Simulation summary

Crystal & Space group & Case & Functional & Remark & Result \\
\hline
B₆NAs₅ & Pmm2 & - & DFT-PBEsol & without LO-TO splitting & top zone-centre optical mode 902 cm⁻¹ \\
ScInGaAlAs₄ & Pm & at p = 0.5 GPa & DFT-r2SCAN & - & atomic volume 25 A^3/atom \\
Au₂AsPS₈ & P4̄ & - & TM & - & atomic volume 21 A^3/atom \\
GeSi10C5 & P3m1 & at 4 GPa & DFT-r2SCAN & - & atomic volume 12 A^3/atom \\